Calculations on ordered W0.5Mo0.5Te2 in Pm with LDA yield a density of states within about 0.4 eV of the Fermi energy of 0.339 states/eV per atom.

With PBE+rVV10L, we obtain for Sc2PBrCl2 in P4/mmm (remark: doubtful) a density of states within about 0.4 eV of the Fermi energy of 0.325 states/eV per atom.

With r2SCAN, we obtain for a neutral vacant Sc site in Co1 Li1 Sc2 in Fm-3m (supercell size: 32 atoms) a density of states within about 0.4 eV of the Fermi energy of 0.731 states/eV per atom.

Calculations on an O atom occupying a C lattice site (next to 6 Ta) in C5 Hf2 Ta3 in I4/mmm (10% O doping) with PBEsol yield a density of states within about 0.4 eV of the Fermi energy of 0.319 states/eV per atom.

With LDA, we obtain for a neutral C antisite on the N site in C1 Hf2 N1 in P-3m1 (supercell size: 36 atoms) a density of states within about 0.4 eV of the Fermi energy of 0.300 states/eV per atom.

Calculations on Ag1 Se1 Te2 in I4/mmm with PBEsol (remark: doubtful) yield a density of states within about 0.4 eV of the Fermi energy of 0.465 states/eV per atom.

With PBEsol, we obtain for a neutral Co antisite on the Al site (next to 8 Al and 6 Co) in Al9 Co7 in Pm-3m (supercell size: 32 atoms) a density of states within about 0.4 eV of the Fermi energy of 0.514 states/eV per atom, a DOS spin polarization near E_F of 4.13 %, a net magnetic moment of the simulation cell (spin only) of 0.698 Bohr magnetons and a maximum local spin moment of 0.078 Bohr magnetons.

With r2SCAN+SOC, we obtain for a Ta atom occupying a Hf lattice site in D023 hafnium trialuminide (on 1 of 10 sublattice sites) a density of states within about 0.4 eV of the Fermi energy of 0.265 states/eV per atom.

Calculations on W substituting for V in VMoB4 in Pmmm (1 in 4) with r2SCAN+SOC yield a density of states within about 0.4 eV of the Fermi energy of 0.445 states/eV per atom.

Calculations on B substituting for N (next to 3 Mo and 3 Nb) in Nb2MoN3 in P-6m2 (1 in 12) with PBEsol yield a density of states within about 0.4 eV of the Fermi energy of 0.191 states/eV per atom.

With WC, we obtain for As2 Ni2 Sr1 in I4/mmm ((001) biaxial strain ε_∥ = +3%, ordered-cell indexing) a density of states within about 0.4 eV of the Fermi energy of 0.598 states/eV per atom.

Calculations on a neutral vacant Hf site in C4 Hf1 Nb1 Ta2 in I4/mmm (supercell size: 32 atoms) with PBEsol yield a density of states within about 0.4 eV of the Fermi energy of 0.270 states/eV per atom.

With r2SCAN+rVV10, we obtain for D03 triiron aluminide a density of states within about 0.4 eV of the Fermi energy of 0.758 states/eV per atom, a DOS spin polarization near E_F of -54.83 % and a maximum local spin moment of 2.634 Bohr magnetons. As measured, it has an ordered moment of 2.14 μB (ordered bcc, for Fe, Fe site with eight Fe neighbours).

With PBEsol, we obtain for a Cd atom occupying an Al lattice site in Al4 Cu1 Pt1 in I422 (on 1 of 16 sublattice sites) a density of states within about 0.4 eV of the Fermi energy of 0.353 states/eV per atom.

With PBE, we obtain for an Al atom occupying a Ni lattice site (site 2 of 5) in Co1 Fe3 Ni8 in Pmmm (12.5% Al doping) a density of states within about 0.4 eV of the Fermi energy of 0.898 states/eV per atom, a DOS spin polarization near E_F of -52.60 % and a maximum local spin moment of 2.839 Bohr magnetons.

With r2SCAN, we obtain for a neutral Nb antisite on the Zr site in N3 Nb1 Ti1 Zr1 in Imm2 (supercell size: 30 atoms) a density of states within about 0.4 eV of the Fermi energy of 0.377 states/eV per atom.

With PBEsol, we obtain for Co6 Ta1 W1 in P4/mmm a density of states within about 0.4 eV of the Fermi energy of 0.905 states/eV per atom.

Calculations on Cr1 N4 Ti3 in P4/mmm with r2SCAN yield a density of states within about 0.4 eV of the Fermi energy of 0.369 states/eV per atom, a DOS spin polarization near E_F of 1.93 % and a maximum local spin moment of 2.699 Bohr magnetons.

Calculations on monoclinic NbTe2 in C2/m with optB88-vdW yield a density of states within about 0.4 eV of the Fermi energy of 0.440 states/eV per atom.

With optB88-vdW, we obtain for a neutral In vacancy in AgCuIn4 in I422 (24-atom cell) a density of states within about 0.4 eV of the Fermi energy of 0.410 states/eV per atom.

With PBEsol, we obtain for a S atom occupying an As lattice site in As4 Ge1 Rb2 Zn3 in C222 (25% S doping) a density of states within about 0.4 eV of the Fermi energy of 0.158 states/eV per atom.

With PW91, we obtain for a Se atom occupying a S lattice site (3-fold site) in Mo6 S8 Sn1 in R-3 (12.5% Se doping) (remark: doubtful) a density of states within about 0.4 eV of the Fermi energy of 0.474 states/eV per atom.

Calculations on a neutral vacant Ta site in C2 Ta1 Zr1 in R-3m (supercell size: 28 atoms) with PBEsol yield a density of states within about 0.4 eV of the Fermi energy of 0.259 states/eV per atom.

With PBE, we obtain for a neutral vacant Se site (next to 1 Hf and 2 Zr) in a sheet of Hf1 Se6 Ta1 Zr1 (supercell size: 27 atoms) a density of states within about 0.4 eV of the Fermi energy of 0.388 states/eV per atom.